Calculated properties

At the DFT (PBEsol) level, Fe6BSiGe (P-6, #174) shows a ΔE_mix vs. P-62m Fe6BGe2 and P-62m Fe6BSi2 of -0.374 meV atom⁻¹, a νH of 0.302, a polycrystalline longitudinal sound velocity of 6.638 km/s, an isotropic aggregate VS of 3.533 km/s and a θD from elastic constants of 533.7 K.